Calculated properties

- baddeleyite-type HfO2, complex of Li at an interstitial site and substitutional Y on the Hf site (Li_i–Y_Hf), charge -1, spin 1/2, about C1 symmetry, nucleus: Hf with 7 O at 2.08 to 2.26 Å, 3.21 Å from the atom with the most spin: DD-PBE0 on HSE06 geometries (remark: this charge is never the stable one) ∫(ρ↑ − ρ↓) dV over the atom's Voronoi cell 0.154 electrons
- a-InGaZnO (In:Ga:Zn = 10:1:1), In atom (bonded to 6 O; 3.70 Å from the defect) at an O vacancy with one H 2.5 Å away (charge -1; as H on metal; the missing O was bonded to 3 In and 1 Ga; the metals nearest to the vacant site are Ga at 1.6 Å, In at 2.1 Å, In at 2.2 Å, In at 2.4 Å and In at 3.6 Å): r2SCAN (remark: such values missed their lab check, which had only other elements; a learned potential made the glass; the structure isn't a minimum in HSE06; metals trap two of the electrons, and in HSE06 such forms are almost never as stable as charge +1) ¹¹⁵In nuclear quadrupole coupling constant (C_Q) -220 MHz, quadrupole asymmetry parameter η 0.61